DFT results

Crystal & Space group & System & Functional & Remark & Result \\
\hline
Ag$_2$Au$_3$ & C2/m, No. 12 & +1.2% biaxial strain in the (001) plane & PBEsol & without LO-TO splitting & highest zone-center phonon 155 cm-1 \\
Al$_6$GaAs$_7$ & R3m, No. 160 & - & r²SCAN & - & volume 22.9 Å³/atom \\
Al3As2Sb & Imm2 & - & N12 & - & transverse speed of sound in a polycrystal 3.089 km/s; elastic Debye temperature 353.2 K \\
PtFrH & Cmcm, No. 63 & - & HSE06 & - & elastic Debye temperature 103.8 K \\
BeCdGeS3O & P1, no. 1 & (010) in-plane biaxial strain of +1% & PBEsol & without LO-TO splitting & highest zone-center phonon 782 cm-1 \\
Ti6Nb3NiPd2 & Cmmm & +1.12% shear strain between [100] and [001] & PBEsol & - & density of states within about 0.4 eV of the Fermi level 1.014 states/eV per atom; energy relative to the unstrained cell 0.384 meV/atom; shear stress 0.717 GPa \\
AlCuMg & Imma, No. 74 & at 20 GPa & HSE06 & without LO-TO splitting & highest zone-center phonon 552 cm-1 \\
Mg4GaSn & P4/mmm & - & PET-OMAD-S (machine-learned potential) & - & formation energy -0.13 eV/atom \\